Calculated properties

Crystal & Symmetry & Theory & Mean Ca Bader volume [Å³] & Mean Co Bader volume [Å³] & Mean Rh Bader volume [Å³] & Mean Ir Bader volume [Å³] & Mean B Bader volume [Å³] \\
\hline
Ca2Co2RhIr2B4 & Fmmm & r2SCAN & 12.4 & 12.3 & 17.7 & 17.9 & 9.4 \\